Simulation summary

compound & symmetry & system & theory & Hill shear modulus [GPa] & VRH Young's modulus [GPa] \\
\hline
TaVNb2As2P2 & Pmn21 & 2 + 2 superlattice & PET-OMAD-S (machine-learned potential) & 93.81 & 237.9 \\